{"compound": "V7Ru", "space_group": "Im-3m", "method": "GGA-PBEsol", "volume [Å³ per atom]": 12.9}
{"compound": "ordered AlAs0.4P0.6", "space_group": "R3m", "system": "(0001)-plane biaxial strain: +1.5%", "method": "LDA", "volume [Å³ per atom]": 21.5}
{"compound": "Mg2Sc2Cu", "space_group": "I4/mmm", "system": "uniaxially strained by -0.5% along [100]", "method": "HSE", "volume [Å³ per atom]": 20.9}
{"compound": "molybdenum triselenide", "space_group": "P6322", "method": "GGA-PBEsol", "volume [Å³ per atom]": 22.4}